Computed values

* polar orthorhombic (Pca21) HfO2 with Ti on 6.25% of the cation sites, clamped to the polar phase's (001) plane at -3% biaxial strain, in its own lowest orientation, one quasi-random Hf30Ti2O64 cell: DFT-r2SCAN (remark: not checked against measurements) shortest pseudocubic lattice parameter 4.861 angstrom, middle pseudocubic lattice parameter 5.085 angstrom, max(a_pc, b_pc, c_pc) 5.291 angstrom
* Ce-substituted ZrO2 with the tetragonal P42/nmc structure and an Ce cation fraction of 3.12%, no applied stress, one SQS realization with cell contents Zr31CeO64: DFT-r2SCAN shortest pseudocubic lattice parameter 5.104 angstrom, middle pseudocubic lattice parameter 5.104 angstrom, max(a_pc, b_pc, c_pc) 5.236 angstrom
* antipolar o-ZrO2 (Pbca) with 18.8% Sc cation substitution compensated by 4.69% vacancies on the O sublattice, no applied stress, one SQS realization with cell contents Zr26Sc6O61: DFT-PBEsol (remark: not checked against measurements) shortest pseudocubic lattice parameter 5.051 angstrom, middle pseudocubic lattice parameter 5.084 angstrom, max(a_pc, b_pc, c_pc) 5.162 angstrom
* monoclinic (P21/c) Hf0.5Zr0.5O2 with Y on 12.5% and Ge on 6.25% of cation sites and compensating vacancies on 3.12% of O sites, no applied stress, one SQS realization with cell contents Hf13Zr13Y4Ge2O62: DFT (LDA) (remark: not checked against measurements) shortest pseudocubic lattice parameter 5.116 angstrom, middle pseudocubic lattice parameter 5.157 angstrom, max(a_pc, b_pc, c_pc) 5.222 angstrom
* polar Pca2₁ phase of HfO2 with 3.12 cat.% Sr and compensating vacancies on 1.56% of O sites, coherent with the (111) plane of the polar phase at -3% biaxial strain, in its own most stable orientation, one SQS supercell (Hf31SrO63): DFT (LDA) (remark: not checked against measurements) shortest pseudocubic lattice parameter 4.942 angstrom, middle pseudocubic lattice parameter 4.959 angstrom, max(a_pc, b_pc, c_pc) 5.129 angstrom
* tetragonal (P42/nmc) ZrO2 with Bi on 18.8% of the cation sites and compensating vacancies on 4.69% of the O sites, stress-free, one quasi-random Zr26Bi6O61 cell: DFT-PBEsol (remark: not checked against measurements; the tetragonal cell is distorted, and is tetragonal only on average) shortest pseudocubic lattice parameter 5.155 angstrom, middle pseudocubic lattice parameter 5.162 angstrom, max(a_pc, b_pc, c_pc) 5.215 angstrom
* HfO2:La,F (antipolar Pbca, La = 12.5% of cations, F = 6.25% of anions), no applied stress, one SQS realization with cell contents Hf28La4O60F4: DFT (LDA) (remark: not checked against measurements) shortest pseudocubic lattice parameter 5.047 angstrom, middle pseudocubic lattice parameter 5.104 angstrom, max(a_pc, b_pc, c_pc) 5.235 angstrom
* vacancy-compensated Ga-doped Hf0.5Zr0.5O2 (monoclinic, P21/c) with 12.5% Ga on cation sites and 3.12% vacancies on O sites, coherent with the (001) plane of the polar phase at -2% biaxial strain, in its own most stable orientation, one SQS supercell (Hf14Zr14Ga4O62): DFT-r2SCAN (remark: not checked against measurements) shortest pseudocubic lattice parameter 4.926 angstrom, middle pseudocubic lattice parameter 5.166 angstrom, max(a_pc, b_pc, c_pc) 5.361 angstrom
* antipolar o-HfO2 (Pbca) with 3.12% Ca cation substitution compensated by 1.56% vacancies on the O sublattice, coherent with the (111) plane of the polar phase at +1% biaxial strain, in its own most stable orientation, one SQS supercell (Hf31CaO63): r2SCAN+rVV10 (remark: not checked against measurements) shortest pseudocubic lattice parameter 5.031 angstrom, middle pseudocubic lattice parameter 5.085 angstrom, max(a_pc, b_pc, c_pc) 5.255 angstrom
* tetragonal (P42/nmc) Hf0.5Zr0.5O2 with Sr on 3.12% of the cation sites and compensating vacancies on 1.56% of the O sites, clamped to the polar phase's (111) plane at -2% biaxial strain, in its own lowest orientation, one quasi-random Zr16Hf15SrO63 cell: r2SCAN+rVV10 (remark: not checked against measurements; the tetragonal cell is distorted, and is tetragonal only on average) shortest pseudocubic lattice parameter 5.094 angstrom, middle pseudocubic lattice parameter 5.104 angstrom, max(a_pc, b_pc, c_pc) 5.136 angstrom
* polar Pca2₁ phase of Hf0.5Zr0.5O2 with 6.25 cat.% Ga and compensating vacancies on 1.56% of O sites, coherent with the (111) plane of the polar phase at +1% biaxial strain, in its own most stable orientation, one SQS supercell (Hf15Zr15Ga2O63): DFT-r2SCAN (remark: not checked against measurements) shortest pseudocubic lattice parameter 5.052 angstrom, middle pseudocubic lattice parameter 5.084 angstrom, max(a_pc, b_pc, c_pc) 5.290 angstrom
* monoclinic (P21/c) HfO2 with Gd on 3.12% of cation sites and F on 1.56% of anion sites, no applied stress, one SQS realization with cell contents Hf31GdO63F: DFT-PBEsol (remark: not checked against measurements) shortest pseudocubic lattice parameter 5.112 angstrom, middle pseudocubic lattice parameter 5.186 angstrom, max(a_pc, b_pc, c_pc) 5.283 angstrom
* monoclinic (P21/c) ZrO2 with Sc on 6.25% of the cation sites and compensating vacancies on 1.56% of the O sites, clamped to the polar phase's (001) plane at +1% biaxial strain, in its own lowest orientation, one quasi-random Zr30Sc2O63 cell: r2SCAN+rVV10 (remark: not checked against measurements) shortest pseudocubic lattice parameter 5.111 angstrom, middle pseudocubic lattice parameter 5.246 angstrom, max(a_pc, b_pc, c_pc) 5.313 angstrom
* antipolar o-ZrO2 (Pbca) with 6.25% Pb cation substitution compensated by 3.12% vacancies on the O sublattice, no applied stress, one SQS realization with cell contents Zr30Pb2O62: r2SCAN+rVV10 (remark: not checked against measurements) shortest pseudocubic lattice parameter 5.016 angstrom, middle pseudocubic lattice parameter 5.125 angstrom, max(a_pc, b_pc, c_pc) 5.287 angstrom
* vacancy-compensated La-doped Hf0.5Zr0.5O2 (monoclinic, P21/c) with 6.25% La on cation sites and 1.56% vacancies on O sites, coherent with the (001) plane of the polar phase at 0% biaxial strain, in its own most stable orientation, one SQS supercell (Hf15Zr15La2O63): DFT-r2SCAN (remark: not checked against measurements) shortest pseudocubic lattice parameter 5.078 angstrom, middle pseudocubic lattice parameter 5.298 angstrom, max(a_pc, b_pc, c_pc) 5.310 angstrom
* non-polar orthorhombic (Pbcn) HfO2 with uncompensated vacancies on 6.25% of the O sites, stress-free, Hf32O60 cell: r2SCAN+rVV10 (remark: not checked against measurements) shortest pseudocubic lattice parameter 4.942 angstrom, middle pseudocubic lattice parameter 5.152 angstrom, max(a_pc, b_pc, c_pc) 5.609 angstrom
* tetragonal (P42/nmc) Hf0.5Zr0.5O2, clamped to the polar phase's (001) plane at -3% biaxial strain, in its own lowest orientation, one quasi-random Hf16Zr16O64 cell: DFT (LDA) (remark: not checked against measurements) shortest pseudocubic lattice parameter 4.847 angstrom, middle pseudocubic lattice parameter 5.042 angstrom, max(a_pc, b_pc, c_pc) 5.151 angstrom
* Ti-substituted Hf0.5Zr0.5O2 with the tetragonal P42/nmc structure and an Ti cation fraction of 12.5%, coherent with the (001) plane of the polar phase at 0% biaxial strain, in its own most stable orientation, one SQS supercell (Hf14Zr14Ti4O64): r2SCAN+rVV10 (remark: not checked against measurements; the tetragonal cell is distorted, and is tetragonal only on average) shortest pseudocubic lattice parameter 4.996 angstrom, middle pseudocubic lattice parameter 5.063 angstrom, max(a_pc, b_pc, c_pc) 5.236 angstrom
* monoclinic HfO2 (P21/c) alloyed with Si at 6.25% of the metal sites, coherent with the (111) plane of the polar phase at -1% biaxial strain, in its own most stable orientation, one SQS supercell (Hf30Si2O64): DFT-r2SCAN (remark: not checked against measurements; the monoclinic phase is strongly distorted) shortest pseudocubic lattice parameter 5.017 angstrom, middle pseudocubic lattice parameter 5.152 angstrom, max(a_pc, b_pc, c_pc) 5.384 angstrom
* vacancy-compensated Ca-doped Hf0.5Zr0.5O2 (monoclinic, P21/c) with 6.25% Ca on cation sites and 3.12% vacancies on O sites, coherent with the (001) plane of the polar phase at 0% biaxial strain, in its own most stable orientation, one SQS supercell (Hf15Zr15Ca2O62): DFT-PBEsol (remark: not checked against measurements) shortest pseudocubic lattice parameter 5.039 angstrom, middle pseudocubic lattice parameter 5.249 angstrom, max(a_pc, b_pc, c_pc) 5.296 angstrom
* t-Hf0.75Zr0.25O2:Ga (P42/nmc) with 6.25% Ga on the cation sublattice and 1.56% charge-compensating V_O on the O sublattice, no applied stress, one SQS realization with cell contents Hf23Zr7Ga2O63: DFT-r2SCAN (remark: not checked against measurements; the tetragonal cell is distorted, and is tetragonal only on average; the atoms moved further after the cell was relaxed, which leaves some stress) shortest pseudocubic lattice parameter 5.066 angstrom, middle pseudocubic lattice parameter 5.076 angstrom, max(a_pc, b_pc, c_pc) 5.194 angstrom
* ZrO2 in the antipolar Pbca structure with a cation-site Sn doping level of 37.5%, no applied stress, one SQS realization with cell contents Zr20Sn12O64: DFT-r2SCAN (remark: not checked against measurements) shortest pseudocubic lattice parameter 5.031 angstrom, middle pseudocubic lattice parameter 5.088 angstrom, max(a_pc, b_pc, c_pc) 5.239 angstrom
* Pca2₁ HfO2 with an uncompensated oxygen-vacancy concentration of 3.12% of the O sublattice, coherent with the polar phase's (111) plane at -2% biaxial strain, in its own energetically preferred orientation, Hf32O62 simulation cell: r2SCAN+rVV10 (remark: not checked against measurements) shortest pseudocubic lattice parameter 4.979 angstrom, middle pseudocubic lattice parameter 4.987 angstrom, max(a_pc, b_pc, c_pc) 5.181 angstrom
* monoclinic (P21/c) HfO2 with Mg on 3.12% of the cation sites and compensating vacancies on 1.56% of the O sites, clamped to the polar phase's (001) plane at -1% biaxial strain, in its own lowest orientation, one quasi-random Hf31MgO63 cell: DFT-r2SCAN (remark: not checked against measurements) shortest pseudocubic lattice parameter 4.977 angstrom, middle pseudocubic lattice parameter 5.187 angstrom, max(a_pc, b_pc, c_pc) 5.317 angstrom
* monoclinic (P21/c) ZrO2 with La on 6.25% of the cation sites and compensating vacancies on 1.56% of the O sites, with the dopants filling adjacent cation planes in turn, normal to the polar phase's b axis, stress-free, Zr30La2O63 cell: DFT-r2SCAN (remark: not checked against measurements) shortest pseudocubic lattice parameter 5.178 angstrom, middle pseudocubic lattice parameter 5.260 angstrom, max(a_pc, b_pc, c_pc) 5.341 angstrom
* Y/V co-doped tetragonal ZrO2 (P42/nmc) with 3.12% Y and 3.12% V on the cation sites, no applied stress, one SQS realization with cell contents Zr30YVO64: DFT-HSE06 (remark: not checked against measurements) shortest pseudocubic lattice parameter 5.082 angstrom, middle pseudocubic lattice parameter 5.086 angstrom, max(a_pc, b_pc, c_pc) 5.203 angstrom
* t-Hf0.5Zr0.5O2:La (P42/nmc) with 6.25% La on the cation sublattice and 1.56% charge-compensating V_O on the O sublattice, no applied stress, one SQS realization with cell contents Hf15Zr15La2O63: DFT-PBEsol (remark: not checked against measurements; the tetragonal cell is distorted, and is tetragonal only on average) shortest pseudocubic lattice parameter 5.110 angstrom, middle pseudocubic lattice parameter 5.111 angstrom, max(a_pc, b_pc, c_pc) 5.186 angstrom
* vacancy-compensated Be-doped HfO2 (monoclinic, P21/c) with 6.25% Be on cation sites and 3.12% vacancies on O sites, no applied stress, one SQS realization with cell contents Hf30Be2O62: DFT (LDA) (remark: not checked against measurements) shortest pseudocubic lattice parameter 5.063 angstrom, middle pseudocubic lattice parameter 5.101 angstrom, max(a_pc, b_pc, c_pc) 5.242 angstrom
* monoclinic (P21/c) ZrO2 with Gd on 3.12% of cation sites and F on 1.56% of anion sites, no applied stress, one SQS realization with cell contents Zr31GdO63F: DFT (LDA) (remark: not checked against measurements) shortest pseudocubic lattice parameter 5.100 angstrom, middle pseudocubic lattice parameter 5.189 angstrom, max(a_pc, b_pc, c_pc) 5.252 angstrom
* t-HfO2:Be (P42/nmc) with 3.12% Be on the cation sublattice and 1.56% charge-compensating V_O on the O sublattice, coherent with the (111) plane of the polar phase at 0% biaxial strain, in its own most stable orientation, one SQS supercell (Hf31BeO63): DFT-PBEsol (remark: not checked against measurements; the tetragonal cell is distorted, and is tetragonal only on average; the atoms moved further after the cell was relaxed, which leaves some stress) shortest pseudocubic lattice parameter 5.055 angstrom, middle pseudocubic lattice parameter 5.067 angstrom, max(a_pc, b_pc, c_pc) 5.168 angstrom
* P42/nmc-phase HfO2 with 75% Zr on the cation sublattice, dopants filling neighbouring cation planes one by one, the planes normal to the b axis of the polar phase, Zr24Hf8O64 periodic cell, no epitaxial constraint, relaxed lattice: DFT-PBEsol shortest pseudocubic lattice parameter 5.063 angstrom, middle pseudocubic lattice parameter 5.063 angstrom, max(a_pc, b_pc, c_pc) 5.176 angstrom
* P21/c phase of HfO2, epitaxial constraint: polar phase (011), biaxial strain -2%, orientation chosen by lowest energy for this phase: DFT-PBEsol (remark: not checked against measurements) shortest pseudocubic lattice parameter 5.116 angstrom, middle pseudocubic lattice parameter 5.124 angstrom, max(a_pc, b_pc, c_pc) 5.368 angstrom